Computed values

* InSnI3 (R3c): r²SCAN net magnetic moment 0.00 μB per atom
* BaRu$_4$Si$_2$B$_2$ (P$\bar{4}$): GGA-PBE formation energy -0.37 eV per atom
* NaCa2CmSe4 (I4/mmm): r²SCAN density 5.28 g/cm³, energy above competing phases 12 meV/atom, cohesive energy 4.49 eV/atom
* CsLiWS$_4$ (I$\bar{4}$): r²SCAN+rVV10 net magnetic moment 0.00 μB per atom
* Rb$_2$SiF$_6$ (rubidium hexafluorosilicate) (P$\bar{3}$m1): r²SCAN volume 15.0 Å³ per atom
* CuNb$_4$N$_5$ (P$\bar{6}$m2), NSP calculation: r²SCAN volume 11.3 Å³ per atom
* rhombohedral CsGeBr3 (R3m): HSE theoretical least direct gap 1.89 eV
* RbYZnTe$_3$ (Cmcm): GGA-PBE theoretical band gap 1.39 eV